First-principles data

r2SCAN+U, with Eu²⁺ and U = 5 eV gives CaEu3MgTe5 (space group R3m, #160) a position of the lowest empty 4f level by r2SCAN+U of 9.3 eV and a position of the highest filled 4f level by r2SCAN+U of -0.9 eV.
Experiment gives NbB (Cmcm) a density of 7.5 g/cm³ (theoretical (X-ray) density). GGA-PBE predicts that NbB (space group Pnma) has a density of 7.49 g/cm³, a cohesive energy of 7.41 eV/atom and a states at Fermi level of 0.22 per eV per atom.
Experiment gives In2Se3 (P63/mmc) a density of 5.67 g/cm³. Experiment gives In2Se3 (phase not stated) a cohesive energy of 3.05 eV per atom (heats of formation). r²SCAN predicts that In2Se3 (space group Cc, #9) has a density of 5.15 g/cm³, an energy above competing phases of -19 meV/atom and a cohesive energy of 3.16 eV/atom.
r2SCAN+U+rVV10 predicts that Cl9Mo2 (space group P1, #1) has a density of 3.04 g/cm³ and an energy above competing phases of 34 meV/atom.
r²SCAN gives F6IrNa2 (space group P-31m, #162) an energy of formation of -2.3 eV/atom.
r2SCAN+D3 predicts that La3SbO4Cl4 (space group P4mm) has a density of 5.44 g/cm³.
r²SCAN predicts that Sb2Sr (space group P21/m, #11) has a volume of 33 Å³/atom.
r2SCAN+U predicts that CoRuBr6 (space group C2) has a density of 4.60 g/cm³ and an energy above competing phases of -11 meV/atom.